Simulation summary

At the level of a mean-field microkinetic model on rev-vdW-DF2 (worse than guessing on published processes), thermal (plasma-free) ALD of Mo on Mo(111), Mo(CO)6 + H2 chemistry (doses: 10 Pa for 2 s then 100 Pa for 10 s, with 5 s purges) (remark: this model missed its lab check; the model has no sink for the precursor's carbon, so any that stays limits growth; saturation is unsure, as dense layers rebuild the surface; unlimited, CVD-like growth from an endless supply of gas, with solid MoO2 favoured; the precursor alone deposits more if its residues can form a compound) shows a net areal density of Mo atoms added per cycle at 100 °C of 0.35 atoms/nm². At the level of a mean-field microkinetic model on r2SCAN+rVV10//rev-vdW-DF2 (worse than guessing on published processes), thermal ALD of Mo5Si3 on Si-terminated Mo5Si3(110) from Mo((CH3)3CN)2(N(CH3)2)2, then SiH4 (doses: 10 Pa for 2 s then 100 Pa for 10 s, with 5 s purges) (remark: this model missed its lab check; growth from the precursor alone may be false; the model has no sink for the precursor's carbon, so any that stays limits growth; saturation is unsure, as dense layers rebuild the surface; no growth of Mo5Si3, with solid SiC favoured; that may be false, as this functional puts deposition too far uphill) shows a net areal density of Mo atoms added per cycle at 100 °C of 0.00 atoms/nm², a net areal density of Si atoms added per cycle at 100 °C of 0.00 atoms/nm², a net areal density of Mo atoms added per cycle at 200 °C of 0.00 atoms/nm² and a net areal density of Si atoms added per cycle at 200 °C of 0.00 atoms/nm².